Calculations on S diffusion along the Σ9 (221)[1-10] symmetric tilt grain boundary in fcc Ag with r2SCAN (remark: this method missed its lab check) yield an E(substitutional S) − E(most stable S state there) of 0.00 eV, an E(S_Ag + V_Ag pair) − E(most stable S state there) of 0.29 eV and a ΔE$_{int}$ for S (interstitial or interstitialcy, relative to the most stable S state there) of 0.18 eV.

Calculations on diffusion of sulfur atoms along the Σ9 coincidence-site-lattice symmetric tilt boundary (221)[1-10] in fcc copper with r2SCAN (remark: this method missed its lab check) yield an E(substitutional S) − E(most stable S state there) of 0.00 eV, an E(S_Cu + V_Cu pair) − E(most stable S state there) of 0.36 eV and a ΔE$_{int}$ for S (interstitial or interstitialcy, relative to the most stable S state there) of 0.33 eV.